{"compound": "Ni3O2F4", "space_group": "Pmn2_1, orthorhombic", "method": "DFT (r2SCAN)", "remark": "not the ground state", "net spin moment [Bohr magnetons per atom]": 0.89}